[r2SCAN+U] Ag3FeCl2F6 in C2/m: net magnetic moment = 0.3 μB per atom
[r2SCAN meta-GGA] Fe3RuPt12 in P4/mmm: net magnetic moment = 0.0 μB per atom
[r2SCAN meta-GGA] nickel antimony sulfide in P2_1/c: net magnetic moment = 0.0 μB per atom
[r2SCAN meta-GGA] Mn5Si3 in I4mm: net magnetic moment = 0.0 μB per atom
[r2SCAN+U] KBaMoF6 in P-31c: net magnetic moment = 0.3 μB per atom
[r2SCAN meta-GGA] Ti6MoCu in I4/mmm: net magnetic moment = 0.0 μB per atom
[r2SCAN meta-GGA] VRu5Ga4 in P4/mmm: net magnetic moment = 0.0 μB per atom
[r2SCAN+U] K2PbUCl8 in P2/m: net magnetic moment = 0.2 μB per atom